Computed values

r2SCAN+U gives TiSnNbO6 [P-31c, no. 163] a distance between the nearest titanium and oxygen atoms of 1.98 Å, a distance between the nearest niobium and oxygen atoms of 2.00 Å and a distance between the nearest tin and oxygen atoms of 2.14 Å. r2SCAN+rVV10 predicts that C4H8BrNO2 [P212121, no. 19] has a distance between the nearest hydrogen and nitrogen atoms of 1.04 Å, a distance between the nearest carbon and hydrogen atoms of 1.09 Å, a distance between the nearest carbon and oxygen atoms of 1.21 Å and a distance between the nearest hydrogen and bromine atoms of 2.26 Å. r²SCAN predicts that Sc4NiCu2Zn [R-3m, no. 166] has a distance between the nearest scandium and nickel atoms of 2.70 Å, a distance between the nearest scandium and copper atoms of 2.75 Å and a distance between the nearest scandium and zinc atoms of 2.84 Å. r2SCAN+U+rVV10 gives NaPbMnCl6 [C2] a distance between the nearest manganese and chlorine atoms of 2.31 Å, a distance between the nearest sodium and chlorine atoms of 2.67 Å and a distance between the nearest lead and chlorine atoms of 2.71 Å. r²SCAN gives Sc12Ni5Sb [Immm, no. 71] a NN Ni–Ni separation of 2.40 Å, a distance between the nearest scandium and nickel atoms of 2.44 Å and a distance between the nearest scandium and antimony atoms of 3.10 Å. r²SCAN predicts that K3NpSi2O8 [C2/m] has a distance between the nearest silicon and oxygen atoms of 1.58 Å, a distance between the nearest neptunium and oxygen atoms of 2.08 Å and a distance between the nearest potassium and oxygen atoms of 2.59 Å. r²SCAN gives Ba2Au3Sn [Imm2, no. 44] a distance between the nearest gold and tin atoms of 2.66 Å, a NN Au–Au separation of 2.78 Å and a distance between the nearest barium and gold atoms of 3.52 Å. r²SCAN predicts that La2CuZn3Ge4 [P-4m2, no. 115] has a distance between the nearest zinc and germanium atoms of 2.44 Å, a distance between the nearest copper and germanium atoms of 2.55 Å and a distance between the nearest lanthanum and germanium atoms of 3.31 Å. r2SCAN+rVV10 gives Li2ZnSnTe4 [Pc, no. 7] a distance between the nearest zinc and tellurium atoms of 2.63 Å, a distance between the nearest lithium and tellurium atoms of 2.72 Å and a distance between the nearest tin and tellurium atoms of 2.76 Å. r²SCAN gives Sr2YPt4Zn3 [P-4m2, no. 115] a distance between the nearest platinum and zinc atoms of 2.55 Å, a distance between the nearest yttrium and platinum atoms of 2.77 Å and a distance between the nearest strontium and zinc atoms of 3.25 Å. r²SCAN predicts that In3(BF4)2 [R-3m, no. 166] has a distance between the nearest boron and fluorine atoms of 1.40 Å and a distance between the nearest indium and fluorine atoms of 2.78 Å. r²SCAN predicts that ordered Hf0.5Zr0.5Sb0.5P0.5 [P-3m1, no. 164] has a distance between the nearest hafnium and phosphorus atoms of 2.58 Å, a distance between the nearest zirconium and phosphorus atoms of 2.60 Å and a distance between the nearest hafnium and antimony atoms of 2.93 Å. r2SCAN+rVV10 gives C13H10Cl2O3 [P-1, no. 2] a distance between the nearest hydrogen and oxygen atoms of 0.98 Å, a distance between the nearest carbon and hydrogen atoms of 1.08 Å, a distance between the nearest carbon and oxygen atoms of 1.24 Å, a NN C–C separation of 1.37 Å and a distance between the nearest carbon and chlorine atoms of 1.73 Å. r²SCAN predicts that Ca5C2Se [Cm] has a NN C–C separation of 1.27 Å, a distance between the nearest calcium and carbon atoms of 2.47 Å, a distance between the nearest calcium and selenium atoms of 2.86 Å and a NN Ca–Ca separation of 3.64 Å. r²SCAN predicts that Ra3U2N6 [I4/mmm, no. 139] has a distance between the nearest uranium and nitrogen atoms of 1.99 Å and a distance between the nearest radium and nitrogen atoms of 2.98 Å. r²SCAN gives Sr4Pd2Au [Cm] a NN Pd–Pd separation of 2.90 Å, a distance between the nearest palladium and gold atoms of 2.92 Å, a distance between the nearest strontium and palladium atoms of 3.08 Å and a distance between the nearest strontium and gold atoms of 3.19 Å. r²SCAN predicts that Ba5NbN5 [Pbcm, no. 57] has a distance between the nearest niobium and nitrogen atoms of 1.95 Å and a distance between the nearest barium and nitrogen atoms of 2.55 Å. r2SCAN+U gives Lu2MgCrO6 [P-1, no. 2] a distance between the nearest chromium and oxygen atoms of 1.88 Å, a distance between the nearest magnesium and oxygen atoms of 1.99 Å and a distance between the nearest lutetium and oxygen atoms of 2.18 Å. r2SCAN+rVV10 predicts that La6Sb2AsSe3 [C2/m, no. 12] has a distance between the nearest lanthanum and arsenic atoms of 3.06 Å, a distance between the nearest lanthanum and selenium atoms of 3.07 Å and a distance between the nearest lanthanum and antimony atoms of 3.17 Å. r²SCAN predicts that MnFeAl [Pnma, no. 62] has a distance between the nearest iron and aluminum atoms of 2.46 Å and a distance between the nearest manganese and iron atoms of 2.56 Å. r²SCAN gives Sc2NiAs2 [P63mc] a distance between the nearest nickel and arsenic atoms of 2.38 Å, a distance between the nearest scandium and nickel atoms of 2.63 Å and a distance between the nearest scandium and arsenic atoms of 2.68 Å. r²SCAN predicts that Mo4Cr2Al3C3 [C2/c] has a distance between the nearest chromium and carbon atoms of 2.05 Å, a distance between the nearest molybdenum and carbon atoms of 2.08 Å and a distance between the nearest chromium and aluminum atoms of 2.73 Å. r²SCAN gives HfRuIrZn [F-43m, no. 216] a distance between the nearest hafnium and iridium atoms of 2.71 Å, a distance between the nearest hafnium and ruthenium atoms of 2.71 Å and a distance between the nearest ruthenium and zinc atoms of 2.71 Å. r2SCAN+rVV10 predicts that KAgCeCl6 [P-31c, no. 163] has a distance between the nearest cerium and chlorine atoms of 2.64 Å, a distance between the nearest silver and chlorine atoms of 2.72 Å and a distance between the nearest potassium and chlorine atoms of 3.07 Å. r²SCAN predicts that Y4ZnSe3 [Pm-3m] has a distance between the nearest yttrium and selenium atoms of 2.89 Å and a distance between the nearest yttrium and zinc atoms of 2.89 Å. r2SCAN+rVV10 predicts that K5AuO2Se [P4/mmm] has a distance between the nearest gold and oxygen atoms of 2.00 Å, a distance between the nearest potassium and oxygen atoms of 2.54 Å and a distance between the nearest potassium and selenium atoms of 3.46 Å. r2SCAN+rVV10 gives TlCaTaS4 [P21/m, no. 11] a distance between the nearest tantalum and sulfur atoms of 2.25 Å, a distance between the nearest calcium and sulfur atoms of 2.88 Å and a distance between the nearest thallium and sulfur atoms of 3.14 Å. r2SCAN+rVV10 gives Ba4TiAs4 [P-43n, no. 218] a distance between the nearest titanium and arsenic atoms of 2.47 Å and a distance between the nearest barium and arsenic atoms of 3.31 Å. r²SCAN predicts that Mg2B2O5 [P21/c] has a distance between the nearest boron and oxygen atoms of 1.34 Å and a distance between the nearest magnesium and oxygen atoms of 2.00 Å. r²SCAN gives FePd12Ga3 [P4/mmm, no. 123] a distance between the nearest iron and palladium atoms of 2.71 Å, a distance between the nearest palladium and gallium atoms of 2.71 Å and a NN Pd–Pd separation of 2.71 Å. r²SCAN predicts that La12Co6Al [Im-3, no. 204] has a NN Co–Co separation of 2.26 Å, a distance between the nearest lanthanum and cobalt atoms of 2.80 Å and a distance between the nearest lanthanum and aluminum atoms of 3.68 Å. r²SCAN gives Ti13Sn3 [Amm2] a NN Ti–Ti separation of 2.75 Å and a distance between the nearest titanium and tin atoms of 2.85 Å.